DFT results

crystal & symmetry & case & functional & remark & result \\
\hline
cubic NbPt & Pm-3m & - & RPA@r²SCAN & - & formation energy -0.3 eV/atom \\
hexagonal Zr3In & P6_3/mmc & - & MACE-MPA-0 (machine-learned potential) & - & polycrystalline shear modulus in the Voigt-Reuss-Hill approximation 35.98 GPa; Hill Young's modulus E_H 96.16 GPa; elastic stiffness coefficient c11 134.9 GPa; elastic stiffness coefficient c12 88.93 GPa; elastic stiffness coefficient c13 62.68 GPa; elastic stiffness coefficient c33 184.4 GPa \\
cubic platinum (Pt) & Fm-3m & uniaxial strain ε = -2.4% along [001] & PBEsol & - & electronic DOS in a window of about ±0.2 eV centered on the Fermi energy 1.804 states/eV per atom; ⟨v_F⟩ 4.221 10⁵ m/s; elastic strain energy 3.158 meV atom⁻¹; uniaxial stress (+ tensile, − compressive) -2.974 GPa \\
tetragonal Fe6Ga2N & P4/mmm & (001) biaxial strain, ε_∥ = +2.4%, ε_⊥ = 0 & PBEsol & - & electronic DOS in a window of about ±0.2 eV centered on the Fermi energy 0.818 states/eV per atom; spin polarization near the Fermi level -39.77 %; largest local magnetic moment (spin contribution) 2.293 μB; elastic strain energy 18.68 meV atom⁻¹; half-trace of the in-plane stress tensor (compression negative) 10.71 GPa \\
IrIn2BiO8 & Cmmm & - & PBEsol & - & formation energy -1.2 eV/atom \\
monoclinic Ag2GeS3 & Cm & - & r2SCAN & doubtful: it includes the strain energy of another functional's geometry & energy relative to the ordered Imm2 structure 122.9 meV atom⁻¹ \\
Au5PS4Cl2 & Cm & - & r²SCAN+D4 & - & atomic volume 22 Å³ per atom \\
tetragonal Mn4Ni5 & I4/mmm & -1.5% biaxial strain parallel to (001) & r2SCAN & not the ground state & electronic DOS in a window of about ±0.2 eV centered on the Fermi energy 0.620 states/eV per atom; spin polarization near the Fermi level -47.42 %; largest local magnetic moment (spin contribution) 3.683 μB \\
orthorhombic Fe5Co6Ga & Cmmm & - & r2SCAN & - & atomic volume 11 Å³ per atom \\
SrCaSn2O6 & P4/mmm & - & r2SCAN & - & average electron effective mass 0.24 m_0 \\
rhombohedral Ca4PdSe6 & R-3c & - & PBEsol & doubtful & isotropic Poisson ratio (VRH) 0.359; speed of sound (shear waves, polycrystal) 1.622 km s⁻¹; θ_D^el 189.0 K \\
tetragonal Sr2CaAl7 & P-4m2 & - & PBEsol & doubtful & electronic DOS in a window of about ±0.2 eV centered on the Fermi energy 0.364 states/eV per atom \\
hexagonal RbY2TlSe4 & P-6m2 & +2% biaxial strain parallel to (11-20) & PBEsol & - & hole effective mass (harmonic mean over directions) 0.569 m_0; elastic strain energy 5.557 meV atom⁻¹; half-trace of the in-plane stress tensor (compression negative) 1.558 GPa \\
orthorhombic TaPt6Ga & Amm2 & - & MACE-MPA-0 (machine-learned potential) & - & atomic volume 16 Å³ per atom \\
Li4Ag3 & I4/mmm & - & PBEsol & - & atomic volume 15 Å³ per atom \\
trigonal Cd5ZnS4Te2 & P3m1 & - & r2SCAN & - & bulk modulus K 53 GPa \\